CoNi5Rh2 intermetallic (I4/mmm) was studied in r2SCAN, where its Co–Ni nearest-neighbor distance equals 2.45 angstrom, its nearest-neighbour spacing d(Ni–Ni) equals 2.45 angstrom and its nearest-neighbour spacing d(Rh–Rh) equals 2.58 angstrom.
Within r2SCAN, CrRh12Zn3 intermetallic (P4/mmm) is found to have a Cr–Rh nearest-neighbor distance of 2.66 angstrom, a nearest-neighbour spacing d(Rh–Rh) of 2.66 angstrom and a Rh–Zn nearest-neighbor distance of 2.68 angstrom.
strontium zinc gallium germanide (Sr2Zn3Ga4Ge) (P-4m2) was studied in r2SCAN, where its Zn–Ga nearest-neighbor distance equals 2.52 angstrom, its Ga–Ge nearest-neighbor distance equals 2.62 angstrom and its Sr–Ga nearest-neighbor distance equals 3.30 angstrom.
ZnIn2GaSn2 intermetallic (Ibam) was studied in r2SCAN, where its Zn–Sn nearest-neighbor distance equals 2.83 angstrom, its Ga–Sn nearest-neighbor distance equals 2.93 angstrom and its In–Sn nearest-neighbor distance equals 3.15 angstrom.
rubidium uranium neptunium selenide (Rb3U2NpSe6) (C2/m) was studied in r2SCAN+rVV10, where its Np–Se nearest-neighbor distance equals 2.97 angstrom, its U–Se nearest-neighbor distance equals 2.97 angstrom and its Rb–Se nearest-neighbor distance equals 3.43 angstrom.
Within r2SCAN, Y3ScPd12 intermetallic (P4/mmm) is found to have a nearest-neighbour spacing d(Pd–Pd) of 2.80 angstrom, a Sc–Pd nearest-neighbor distance of 2.80 angstrom and an Y–Pd nearest-neighbor distance of 2.88 angstrom.
Sc2CoIn (P4/mmm) was studied in r2SCAN, where its Sc–Co nearest-neighbor distance equals 2.76 angstrom and its Sc–In nearest-neighbor distance equals 3.10 angstrom.
Within r2SCAN+rVV10, strontium yttrium telluride (Sr3Y4Te8) (C2/m) is found to have an Y–Te nearest-neighbor distance of 3.06 angstrom and a Sr–Te nearest-neighbor distance of 3.16 angstrom.